DFT results

Formula  Space group  Functional  Remark  Magnetic moment [μB per atom]
OsKCs2O6  Imm2  r2SCAN  -  0.10
BeCuS2  I-42d  r2SCAN  the magnetic order is undecided  0.10
Lu5Na2Rb3O10  R-3m  r2SCAN  -  0.00
RhCo2TcP2  Pmn2_1  r2SCAN+rVV10  -  0.49
Ga9Ni7  P-31m  PBE  -  0.00
CsSrF3  Pm-3m  HSE06  -  0.00
RbCoMnS3  C2221  r2SCAN  -  0.00
Cd4SrCs  Imm2  r2SCAN  -  0.00
Au2Se4O11  C2/c  r2SCAN+rVV10  -  0.00
Li7Co3O10  C2/m  r2SCAN+U  the magnetic order is undecided  0.20
NaNi3O6Br  P3  r2SCAN+rVV10  -  0.00
AlHgAgI6  Fdd2  r2SCAN+D4  -  0.00
Ba3Sn2O9H4  P-1  r2SCAN+rVV10  -  0.00
Ru2Br3Cl12  P-1  r2SCAN+rVV10  the magnetic order is undecided  0.29
IrMgSr2O6  I4/m  r2SCAN  -  0.00
ReB  P-6m2  r2SCAN  -  0.00